* rutile tin dioxide (P42/mnm), (In_Sn + H_i) complex, charge +1, spin 1/2, about C1 symmetry, nucleus: Sn with 6 O at 2.05 to 2.08 Å, 4.8 Å from the atom with the most spin: HSE06 (remark: the isotropic part lacks core polarization) principal ¹¹⁹Sn hyperfine value (smallest in size) 13.7 MHz, principal ¹¹⁹Sn hyperfine value (middle in size) 16.3 MHz, principal ¹¹⁹Sn hyperfine value (largest in size) 16.4 MHz